Computed values

clean NiSi(010) (Pnma setting, b the shortest axis), Cl atom (bonded to Mo, and to Si of the surface; one of 2 alike) of intact adsorbed MoCl5, coverage 0.89 × 10¹⁴ cm⁻² by RPBE ΔSCF on r2SCAN+rVV10 geometries (remark: its lab check passed, but had no case like this; the thin slab distorts; the surface is metastable, as it has a lower form; partly dissociated, with a bond stretched by over 18%; at best metastable, as a reacted form is lower) => Cl 2p3/2 XPS peak position on a Fermi-referenced binding-energy scale calibrated with one measured line 199.03 eV
Si(100)(2×1) with 0.5 ML NH2 and 0.5 ML H paired on each dimer, with NH2 confined to one side of the row, Cl atom (bonded to Si of the surface; accepting an H bond from N) of reacted SiH2Cl2 (split into ClH4NSi (with NH2 from the slab, with no bond to the surface) and Cl (on Si)), coverage 0.85 × 10¹⁴ cm⁻² by PBEsol ΔSCF on r2SCAN+rVV10 geometries (remark: its lab check passed, but had no case like this; other products may be lower) => binding energy E_b of the chlorine 2p3/2 level with respect to the vacuum level of the surface without adsorbates (calibrated to one measured line) 203.38 eV
Ir(111)-(2×2) with 0.25 ML of O in fcc sites, Cl atom (bonded to 2 Ir of the surface) of reacted SiMeCl3 (split into CH3Cl2Si (on Ir and O) and Cl (on Ir)), coverage 0.98 × 10¹⁴ cm⁻² by RPBE ΔSCF on r2SCAN+rVV10 geometries (remark: its lab check passed, but had no case like this; other products may be lower) => Cl 2p3/2 XPS peak position on a Fermi-referenced binding-energy scale calibrated with one measured line 198.19 eV
beta-Si3N4 (0001) (clean surface), Cl atom (bonded to Si of the surface) of reacted HCl (split into Cl (on Si) and H (on N)), coverage 0.67 × 10¹⁴ cm⁻² by r2SCAN ΔSCF on r2SCAN+rVV10 geometries (remark: its lab check passed, but had no case like this; the surface is metastable, as it has a lower form; other products may be lower) => binding energy E_b of the chlorine 2p3/2 level with respect to the vacuum level of the surface without adsorbates (calibrated to one measured line) 204.93 eV
Mo(110), with half a layer of O in threefold hollows (2×1), Cl atom (in Cl3Hf; bonded to Hf) of the adsorbed product of the step HfCl4 → HfCl3* + Cl*, coverage 0.89 per nm² by RPBE ΔSCF on r2SCAN+rVV10 geometries (remark: its lab check passed, but had no case like this; the product may have lower forms) => Cl 2p3/2 XPS peak position on a Fermi-referenced binding-energy scale calibrated with one measured line 199.06 eV
amorphous SiO2 with 4.1 OH per nm², Cl atom (bonded to Hf; accepting an H bond from O; one of 4 alike) of intact adsorbed HfCl4, coverage 0.69 per nm² by HSE06 ΔSCF on r2SCAN+rVV10 geometries (remark: its lab check passed, but had no case like this; one small patch, and a learned potential made the glass; the surface is metastable, as it has a lower form) => binding energy E_b of the chlorine 2p3/2 level with respect to the vacuum level of the surface without adsorbates (calibrated to one measured line) 204.17 eV
OH-terminated m-HfO2(001) (7.6 bridging OH nm⁻²), Cl atom (in ClMoO2; bonded to Mo; accepting an H bond from O) of the adsorbed product of the step O-H* + MoO2Cl2 → O-MoO2Cl* + HCl, coverage 0.95 × 10¹⁴ cm⁻² by HSE06 ΔSCF on r2SCAN+rVV10 geometries (remark: its lab check passed, but had no case like this; the product may have lower forms) => binding energy E_b of the chlorine 2p3/2 level with respect to the vacuum level of the surface without adsorbates (calibrated to one measured line) 203.73 eV
bare Ru(0001), Cl atom (bonded to 3 Ru of the surface; one of 2 alike) of the adsorbed product of the step SiH2Cl* → SiH2* + Cl* (earlier: SiH2Cl2 dissociates at its bond to Cl), coverage 0.99 per nm² by RPBE ΔSCF on r2SCAN+rVV10 geometries (remark: its lab check passed, but had no case like this; two H had left the Si atom beforehand, which the equation doesn't show; the product may have lower forms) => Cl 2p3/2 XPS peak position on a Fermi-referenced binding-energy scale calibrated with one measured line 198.81 eV
pristine α-Al2O3(0001), Cl atom (bonded to Al of the surface) of reacted SiCl4 (split into Cl3Si (on Al and O) and Cl (on Al)), coverage 0.73 × 10¹⁴ cm⁻² by PBEsol ΔSCF on r2SCAN+rVV10 geometries (remark: its lab check passed, but had no case like this; other products may be lower) => binding energy E_b of the chlorine 2p3/2 level with respect to the vacuum level of the surface without adsorbates (calibrated to one measured line) 202.94 eV
bare RuAl(110), Cl atom (bonded to Mo, and to Ru of the surface) of intact adsorbed MoO2Cl2, coverage 1.00 per nm² by RPBE ΔSCF on r2SCAN+rVV10 geometries (remark: its lab check passed, but had no case like this; partly dissociated, with a bond stretched by over 18%; at best metastable, as a reacted form is lower) => Cl 2p3/2 XPS peak position on a Fermi-referenced binding-energy scale calibrated with one measured line 198.95 eV
pristine Rh(111), Cl atom (bonded to Al, and to Rh of the surface) of intact adsorbed AlMe2Cl, coverage 1.01 × 10¹⁴ cm⁻² by RPBE ΔSCF on r2SCAN+rVV10 geometries (remark: its lab check passed, but had no case like this; partly dissociated, with a bond stretched by over 18%; at best metastable, as a reacted form is lower) => Cl 2p3/2 XPS peak position on a Fermi-referenced binding-energy scale calibrated with one measured line 198.54 eV
bare NiAl(110), Cl atom (bonded to Ni and 2 Al of the surface) of reacted PCl3 (split into P (on Al and Ni) and 3 × Cl (on Al and Ni)), coverage 1.08 per nm² by PBEsol ΔSCF on r2SCAN+rVV10 geometries (remark: its lab check passed, but had no case like this; other products may be lower) => Cl 2p3/2 XPS peak position on a Fermi-referenced binding-energy scale calibrated with one measured line 198.89 eV